DFT results

- YTiB4 (P6/mmm): GGA-PBEsol volume per atom 10 Å^3/atom
- Cs2K2Cd4As3P (Cm): vdW-DF2 (remark: doubtful: it includes the strain energy of another functional's geometry) formation energy from the elements -0.5 eV per atom
- Cd2SnSiAsSb3 (P1): TASK calculated energy gap 0.6 eV
- Mg2ScWS3O3 (P1): r²SCAN volume per atom 16 Å^3/atom
- Mo3Ru (P2/m): optB88-vdW near-Fermi-level density of states (DOS, window half-width ≈ 0.2 eV) 0.991 states/eV per atom, avg. Fermi velocity v_F 4.337 10⁵ m/s
- MgCd5S4Te2 (Cm): mBEEF (remark: doubtful) reciprocal of the direction-averaged inverse hole effective mass 0.697 mₑ
- SrCa2PbSe4 (P2/m): r²SCAN reciprocal of the direction-averaged inverse hole effective mass 0.738 mₑ, highest Gamma-point phonon wavenumber of the calculated cell 213.0 cm-1
- Pt2CdGa (P4/mmm): PET-OMat-S (machine-learned potential) (remark: without LO-TO splitting) ω_max(Γ) 202 cm-1
- B3GaP4 (P3m1): HISS+SOC volume per atom 13 Å^3/atom
- AgAl2AsSe2 (I-4m2): PET-OMAD-S (machine-learned potential) bulk modulus B 63 GPa
- RhGa3 (Pm-3m): SCAN near-Fermi-level density of states (DOS, window half-width ≈ 0.2 eV) 0.550 states/eV per atom
- Hf2NbV5S12 (P1), under biaxial strain of +2.4% in the (001) plane: r²SCAN+rVV10 calculated minimum direct energy gap 0.698 eV